First-principles data

gaseous Y(bipy)(hfac)3, from the crystal with space group P21/c, 8 formula units per primitive cell, hypothetical packing copied from the Dy analogue, an ordered model of a disordered crystal by rev-vdW-DF2 → net dipole moment 10.59 D, average yttrium–oxygen bond length 2.323 Å, average yttrium–nitrogen bond length 2.518 Å
MoC in P-6m2, Ag migration by the vacancy mechanism, on Mo's site, paired with a vacancy of Mo by DFT (r2SCAN) → Bader charge on Ag in the most stable configuration 0.36 e, magnetic moment of the silver atom in the minimum-energy configuration 0 μB, ΔV_rel (ground state) 1.7 Å³, closest Ag-C contact in the lowest-energy structure 2.22 Å
SiH3N(CH3)2 adsorbed on silicon-terminated RhSi(011) with the MnP structure (lattice axes b < a < c) and a precoverage of 7.6 Cl per nm², in-plane cell area 1.58 nm² by rev-vdW-DF2 (remark: this method missed its lab check on clean surfaces; the layer rearranges into a higher form than its reference, and a lower one may exist) → E_ad (negative = bound) -0.98 eV
hydroxylated m-HfO2(-111) surface (OH coverage: 2.3 nm⁻² terminal, 2.3 nm⁻² bridging), band of the bend of OH bonded to two Hf (the higher in wavenumber of 2 such; one mode per cell) at the reacting site before the step O-H* + InMe3 → O-InMe2* + CH4, in-plane cell area of 1.3 nm² by DFT-PBEsol (remark: not checked against measurements) → I_IR per cell (E ⊥ surface) 0.0 km/mol
elementary step SiH2I2* → SiH2I* + I* on the Si termination of NiSi2(111) at 7.8 nm⁻² Cl precoverage, in-plane cell area 1.15 nm² by harmonic transition-state theory on rev-vdW-DF2 (remark: this method missed its lab check on clean surfaces' barriers; the surface itself rearranges; the layer rearranges into a higher form than its reference, and a lower one may exist; the barrier may be too high, as the path starts above the reactants' lowest state) → log10 of the backward rate constant in site⁻¹ s⁻¹ at 300 °C and unit coverages 4.2
2H-WS2 in P63/mmc, N substituting for S (N_S), total magnetization (μB): 1 for q = 0, 0 for q = -1 by hybrid DFT (HSE06) (remark: from an extrapolated curve; such barriers missed their lab check, and real ones can be far lower) → height of the crossing point above the initial-state minimum in the configuration coordinate diagram, hole capture at q = -1 0.42 eV
HfF4(-111), reaction Hf(CH3)2* + F* + Al(CH3)3(g) → Hf(CH3)3* + AlF(CH3)2(g) at a top Hf atom (originally bonded to 6 F), surface area of 1.78 nm² per cell by r²SCAN+rVV10 (remark: not checked against measurements) → ΔE_uptake of the ligand 0.91 eV
zinc-blende GaP in F-43m, Mg–H complex (Mg_Ga–H_i), charge 0, Cs symmetry, atom: the defect's H, with 1 P and 1 Mg as neighbours by DFT (r2SCAN) (remark: the cell may be too small) → ω_E (stiffest axis, all other atoms clamped) 2496 cm⁻¹, single-atom vibrational frequency along the axis of intermediate stiffness with all other atoms frozen 556 cm⁻¹, lowest vibrational wavenumber from the single-atom partial Hessian (all other atoms frozen) 374 cm⁻¹
amorphous SiO2 on the (-201) surface of β-Ga2O3, Ga atom (bonded to 1 H at 1.60 Å and 3 O at 1.81 to 1.88 Å; bonded to the added H; 0.6 Å into the β-Ga2O3 from the interface) at interstitial H (charge -1; 1.1 Å into the β-Ga2O3 from the interface) in a stack by r²SCAN ΔSCF on HSE06 geometries (remark: atoms' shifts narrowly missed their lab check; one small model of the interface; includes a wider rearrangement of the stack; a lower structure may be missing) → ΔE_B(Ga 2p) relative to the mean line in defect-free β-Ga2O3 -0.55 eV
SiHOC(CH3)(CHC(CH3)(O))* → acac* + SiH* on Pt(111), acac: acetylacetonate by optB88-vdW//rev-vdW-DF2 (remark: not checked against measurements) → energy of reaction with all species adsorbed separately 0.78 eV
wurtzite AlN in P63mc, Li on Al's site next to interstitial H, charge 0, spin 1/2, about Cs symmetry, nucleus: N with 4 Al at 1.88 to 1.90 Å, 2.9 Å from the atom with the most spin, mean of 2 alike by PBEsol on HSE06 geometries → a_iso(¹⁴N) 1.58 MHz, dipolar hyperfine coupling T of ¹⁴N (A∥ = A_iso + 2T) 2.98 MHz, ¹⁴N quadrupole coupling constant e²qQ/h 0.22 MHz, net spin within the atom's Voronoi cell 0.055 electrons
beta-Ga2O3 in C2/m, P substituting for O (P_O), O site, CN = 3 (Ga), d_avg = 1.91 Å, M = 0 μB (q = +1), 1 μB (q = 0), metastable at q = +1 by DD-r²SCAN (remark: a lower electronic state was found; one charge is never the lowest (negative U); the host also self-traps holes; such values missed their lab check) → E_em^vert (h⁺ capture, initial q = 0) 1.28 eV
interstitial Ge atom in sp²-bonded a-BN, for q = 0, averaged over cells with only the lowest-energy site of each counted by PBEsol on r²SCAN geometries (remark: not checked against measurements; the glass is a bond-switching model; the guest binds to a flaw of the glass in some cells; the glass settled further in some cells) → E_sol vs. bulk Ge -0.64 eV, solution energy (atomic Ge reference) -4.79 eV
amorphous oxide of In and Zn in the atomic ratio 1:2, O atom (bonded to 1 In and 3 Zn; 2.74 Å from the defect) at interstitial H (charge -1; as H on metal; nearest metals Zn at 1.6 Å, In at 2.2 Å, Zn at 2.4 Å, In at 3.1 Å and Zn at 3.1 Å) by HSE06 on r²SCAN geometries (remark: such values missed their lab check; a learned potential made the glass; usually not the lowest form at this charge) → ¹⁷O quadrupolar coupling constant C_Q -2.69 MHz
amorphous HfO2 on monolayer WSe2, O atom (bonded to 1 H at 0.96 Å and 2 Hf at 2.13 to 2.14 Å; 3.3 Å from the defect's centre; 1.5 Å into the amorphous HfO2 from the interface) at interstitial H (charge +1; 1.7 Å into the amorphous HfO2 from the interface) in a stack by r²SCAN ΔSCF on HSE06+D3(BJ) geometries (remark: atoms' shifts narrowly missed their lab check; one small model of the interface; includes a wider rearrangement of the stack) → O 1s BE shift (reference: mean peak position inside the amorphous HfO2, defect absent) 1.81 eV
zinc-blende GaAs, Be–Te complex (Be_Ga–Te_As), charge 0, C3v symmetry, local vibrational mode: the 2nd highest of 2 by HSE06 at r²SCAN's lattice → ω_harm (64-site cell, 1 k-point) 400 cm⁻¹
the gas-phase protolysis Rh(C2H4)2(acac) + PH3 → Rh(C2H4)2(PH2) + Hacac, Hacac: acetylacetone (enol), acac: acetylacetonate by ωB97X-D3(BJ) → new Rh–P bond length in the first product 2.18 Å, Mayer bond index for the Rh-P bond formed in the first product 1.26, first product's Hirshfeld charge on rhodium 0.29 e, newly formed H–O bond distance in product 2 1.01 Å, H–O Mayer bond order in the second product (new bond) 0.86
Ga at the Σ3 (110) twist grain boundary in bcc Mo, one solute atom per 0.84 nm² by DFT (r2SCAN) (remark: this method missed its lab check) → minimum segregation energy over all sites, relative to a substitutional site in bulk Mo (negative if bound) -0.12 eV
Ge(100)-(2×1), with one H on each dimer atom, etch step (*Ge)2(*GeH)Ge(OH) + H2O(g) → (*Ge)2Ge(OH)2 + *GeH2 (H2O breaking the Ge-Ge dimer bond), 1.28 nm² cell by r²SCAN+rVV10 → interatomic distance between the newly bonded Ge and O atoms in the product 1.80 Å, interatomic distance between the newly bonded Ge and H atoms in the product 1.53 Å
ZnSe (F-43m) with N on 1.56% of the Se sites (3.4×10²⁰ cm⁻³), periodic array of neutral dopants, at the undoped r2SCAN lattice by DFT (r2SCAN) (remark: not checked against measurements) → SOC correction to E_V − E_F in a rigid-band model of the pristine host at equal hole density 0.066 eV
amorphous In-Ga-Zn-O (In:Ga:Zn = 2:1:1), Zn atom (bonded to 4 O; 3.51 Å from the defect) at an O vacancy holding one H (charge -1; as H on metal; the missing O was bonded to 1 In and 2 Ga; nearest metals Ga at 1.9 Å, Ga at 2.0 Å, In at 2.3 Å, In at 3.0 Å and Zn at 3.5 Å) by HSE06 on r²SCAN geometries (remark: such values missed their lab check; a learned potential made the glass; it may ionize in a larger cell; metals trap two of the electrons, and in HSE06 such forms are almost never as stable as charge +1; the sign means little, as η is near 1) → nuclear quadrupole coupling constant C_Q of ⁶⁷Zn -23.3 MHz
h-BN in P63/mmc, O–Si complex (O_N–Si_B), at the measured lattice, charge -1, spin 1/2, about C1 symmetry, nucleus: Si with 2 N at 1.76 to 1.78 Å, part of the defect and with the most spin by DD-PBE0 on HSE06 geometries (remark: this charge is never the stable one) → net spin within the atom's Voronoi cell 0.488 electrons
elementary step *PF3 → *PF2 + *F on the Ni/Si-terminated (010) facet of NiSi in the cell setting with b < a < c by harmonic transition-state theory on RPBE//rev-vdW-DF2 → log10(k_1/s⁻¹), forward step, T = 200 °C 6.0, log10(k_1/s⁻¹), forward step, T = 300 °C 7.1, log10(k_1/s⁻¹), forward step, T = 400 °C 7.9, log10 of the backward rate constant in site⁻¹ s⁻¹ at 300 °C and unit coverages -1.2, reactive sticking coefficient at 300 °C (log10) -5.7
B1 MgO, F–F complex (F_O–F_O), charge +1, spin 1/2, about D2h symmetry, nucleus: F with 4 Mg at 2.03 to 2.19 Å, part of the defect, 2.4 Å from the atom with the most spin, mean of 2 alike by PBEsol on HSE06 geometries (remark: this charge is never the stable one) → net spin within the atom's Voronoi cell 0.074 electrons